{"compound": "TiVCSi", "space_group": "P-3m1", "method": "AM05", "heat of formation [eV per atom]": -0.75}
{"compound": "tetragonal Sr2MgBN3", "space_group": "P4/mmm, tetragonal", "method": "DFT-PBEsol", "mh* (harmonic average over directions) [m0]": 0.896}
{"compound": "hexagonal TaW4CrN6", "space_group": "P-6m2, hexagonal", "method": "MACE-MPA-0 (machine-learned potential)", "cell volume per atom [A^3/atom]": 9.9}
{"compound": "U2BiN2", "space_group": "I4/mmm", "method": "DFT-PBEsol", "magnetic moment [μB per atom]": 0.60}
{"compound": "monoclinic C7H4Cl2O", "space_group": "P21, monoclinic", "system": "-3% (001) biaxial strain", "method": "HSE06+D3", "conduction-band effective mass [m0]": 3.40}
{"compound": "trigonal RbIrS2", "space_group": "P-3m1, trigonal", "method": "DFT-PBEsol", "remark": "without LO-TO splitting", "maximum zone-center phonon frequency (no LO-TO splitting) [cm⁻¹]": 344}
{"compound": "tetragonal Zn2HgS2Te", "space_group": "I-4m2, tetragonal", "method": "DFT-r2SCAN", "cell volume per atom [A^3/atom]": 24.5}
{"compound": "rhombohedral Co2IrAl4", "space_group": "R-3m, rhombohedral", "system": "using the Co2NiAl4 cell parameters", "method": "DFT-PBEsol", "elastic modulus C33 [GPa]": 343.2, "elastic modulus C44 [GPa]": 94.38, "Poisson's ratio (Hill)": 0.276, "polycrystalline P-wave velocity [km s⁻¹]": 6.679, "polycrystalline transverse sound velocity [km s⁻¹]": 3.718, "ΘD (elastic) [K]": 528.5}
{"compound": "trigonal SrAl2SnO6", "space_group": "P-3m1, trigonal", "method": "MACE-MPA-0+D3(BJ) (machine-learned potential)", "remark": "without LO-TO splitting", "maximum zone-center phonon frequency (no LO-TO splitting) [cm⁻¹]": 898}
{"compound": "rhombohedral La2NiVO6", "space_group": "R-3, rhombohedral", "system": "P = 1.5 GPa", "method": "r²SCAN+rVV10", "cell volume per atom [A^3/atom]": 11.6}
{"compound": "Cd3GeS3Te", "space_group": "Amm2", "method": "DFT-r2SCAN", "conduction-band effective mass [m0]": 0.36}
{"compound": "orthorhombic Ca2Ru2Zn", "space_group": "Immm, orthorhombic", "method": "vdW-DF3-opt2", "remark": "doubtful: it includes the strain energy of another functional's geometry", "heat of formation [eV per atom]": -0.09}